Computed values

Zr₈Ga₄CN₃ (No. 164), neutral Cᵢ, 48-atom cell, from the pure elements by r2SCAN+D3(BJ) → formation energy 1.70 eV
Sc4InGaN2 (P-6m2), (11-20) surface, 4.8 Å film by hybrid DFT (HSE06) → work function 3.15 eV
ZnAl (P4/mmm), (110) surface, 9.9 Å film by SevenNet-l3i5 (machine-learned potential) → surface energy 0.71 J/m2
NbS₂H (No. 160), atomically thin sheet, 3 layers by r2SCAN+D3(BJ) (remark: doubtful) → ionization potential 6.38 eV
RhPt₂Bi₄ (No. 12) by DFT (r2SCAN) → lattice constant a 13.29 Å, lattice constant b 4.173 Å, lattice constant c 7.131 Å, density 13.00 g/cm³, mean distance to the nearest neighbour 2.770 Å, β of the conventional cell 120.9 °
Cu₃NbS₂Te₂ (No. 35), Bi_{Te}, 1 in 8 by r2SCAN+D3(BJ) → substitution energy 1.84 eV
ScAgSe₂ (No. 160), As_{Se} (6-fold site), 1 in 14 by DFT-PBEsol → substitution energy 1.54 eV
SnPtS₄ (No. 12) by r2SCAN+rVV10 → median energy of the optical transitions 4.185 eV
Ag₂CrGaF₈ (No. 65) by DFT-PBEsol → magnetic moment 0.25 μB/atom
La₆SbBi₅ (010) (No. 12), 6.9 Å film by DFT (r2SCAN) → work function 3.53 eV
Pt₂Si₃ (No. 194), Ga_{Si} (6-fold site), 1 in 24 by DFT (r2SCAN) → density of states within about 0.4 eV of the Fermi level 0.263 states/eV per atom
Ge₂Sn₂Se₃Te (No. 38) by rVV10 → hole mass (harmonic mean over directions) 0.138 m_e
TaNbMoMn (No. 216), neutral V_{Mn}, 32-atom cell by hybrid DFT (HSE06) → density of states within about 0.4 eV of the Fermi level 0.562 states/eV per atom
Rb₂AcYSe₄ (No. 10) by TM → theoretical widest gap near the Fermi level 2.190 eV, theoretical gap between filled and empty levels 2.190 eV
CaMgY₂, (110) slab, about 8 Å thick (on the ordered crystal's own axes), with Na for the outermost Ca by DFT-PBEsol → mean distance to the nearest neighbour 3.270 Å, height between the outermost atoms 5.478 Å, distance from a replaced site to the nearest atom of the rest of the film 3.731 Å
Sn₂Si₄C₃Ge₃ (No. 1), neutral Si_{Sn} (next to 1 C), 24-atom cell by DFT (r2SCAN) → largest shift of a host atom 0.241 Å